According to DFT-r2SCAN, ScAg<sub>2</sub>Au in I-4m2, No. 119 has a field gradient Vzz (Sc) of 0.94 ×10²¹ V/m², a field gradient's asymmetry (Sc) of 0.00, a quadrupole coupling size (Sc) of 4.98 MHz and a highest NQR line (Sc) of 1.07 MHz.
According to DFT-r2SCAN, Ca<sub>5</sub>(BO<sub>3</sub>)<sub>3</sub>F in Cm, No. 8 has a field gradient Vzz (F) of 0.84 ×10²¹ V/m² and a field gradient's asymmetry (F) of 0.42.